Simulation summary

Li2BiTaO6 (R-3) by HSE -> computed direct band gap 3.51 eV, computed band gap including spin-orbit coupling 3.40 eV
NaY2F7 (R-3m) by r²SCAN -> enthalpy of formation -4.1 eV atom⁻¹
Hf2HgBBi2 (C2/m) by GGA-PBEsol -> average volume per atom 23 Å³/atom
Pb11In6SnTe12I6 (Cm) by r2SCAN+rVV10 -> single-layer E_vac − E_VBM (E_vac − EF for a metal) 4.14 eV, vacuum level difference across the freestanding monolayer 0.04 eV, computed ΔEg (free-standing 1L − bulk) 0.74 eV, net magnetic moment per unit area of a freestanding monolayer 0 μB per nm², energy per unit area required to peel a layer from the bulk 25.8 meV/Å²
AgRhO3 (R-3) by r²SCAN -> density 7.03 g cm⁻³, decomposition energy ΔEd (compound minus competing phases) 79 meV per atom, cohesive energy (E_coh) 3.91 eV atom⁻¹, DOS at the Fermi level 0.56 per eV per atom
Ba2Ga2Se5 (Pbca) by r2SCAN+rVV10 -> total magnetic moment per atom 0.0 Bohr magnetons per atom
LiB6C (Immm) by r²SCAN -> average volume per atom 7 Å³/atom
ordered Sr0.5Ca0.5WO4 (C2/m) by an estimate of Ce³⁺'s light (r2SCAN+U ΔSCF and a learned potential's force constants) -> estimated Stokes shift for trivalent cerium 0.39 eV, estimated FWHM of each of the two Ce³⁺ emission bands at 300 K 260 meV
cubic Mg2Sn by r²SCAN -> incompressibility 46 GPa [lab value: bulk modulus = 41.66 GPa (298 K, adiabatic)]
Sc12Hf11WN24 (P-3m1) by r²SCAN -> shear modulus μ 182 GPa, elastic modulus (E) 438 GPa
Ni2Al2O2(AsO3)(AsO4) (P21/m) by r2SCAN+U -> density 4.58 g cm⁻³, decomposition energy ΔEd (compound minus competing phases) 81 meV per atom
TaPt3 (Pmmn) by r²SCAN -> enthalpy of formation -0.8 eV atom⁻¹
Ti2TaSn2C2 (R-3m) by r²SCAN -> average volume per atom 15 Å³/atom
NaCo4Be2As2 (P4/mmm) by r²SCAN -> density 6.15 g cm⁻³, decomposition energy ΔEd (compound minus competing phases) 110 meV per atom, cohesive energy (E_coh) 3.86 eV atom⁻¹, DOS at the Fermi level 0.66 per eV per atom
CsBe6Si9P15 (Cm) by r2SCAN+rVV10 -> enthalpy of formation -0.4 eV atom⁻¹
Gd2Th2UO10 (R-3m) by r²SCAN -> enthalpy of formation -3.9 eV atom⁻¹
Y2O2Te (P-3m1) by HSE -> computed direct band gap 1.62 eV
luzonite (Cu3AsS4) by r2SCANh -> total magnetic moment per atom 0.0 Bohr magnetons per atom
Eu6TeO12 (R-3) by HSE -> computed direct band gap 3.21 eV
Sc4GeSe3 (Pnnm), (011) surface by r²SCAN -> r2SCAN molecular adsorption energy of NH3 -1.15 eV
Y2AgSiAs (R3m), (01-15) surface by r²SCAN -> surface energy σ 1.0 J/m^2
Au3In7 (Im-3m), (111) surface by r²SCAN -> surface energy σ 0.5 J/m^2
NdOI (P4/nmm) by r2SCAN+rVV10 -> density 6.26 g cm⁻³, decomposition energy ΔEd (compound minus competing phases) -158 meV per atom
K2ZnP2O7 (P42/mnm) by r²SCAN -> density 3.02 g cm⁻³, cohesive energy (E_coh) 4.87 eV atom⁻¹